formula & symmetry & system & functional & surface energy γ [J m⁻²] \\
\hline
cobalt germanide Co$_8$Ge & I4/mmm & (301)-oriented surface & r2SCAN & 1.97 \\